We ran LAK on GaPtSc [Pnma] (r2SCAN-relaxed structure, b < a < c) and found that its G/A (ballistic) across (111) is 0.571 ×10¹⁵ S/m².

When Ni5SrP3 [Cmcm] (r2SCAN-relaxed structure, a < c < b) is calculated with LAK, the G/A (ballistic) across (111) is 0.416 ×10¹⁵ S/m².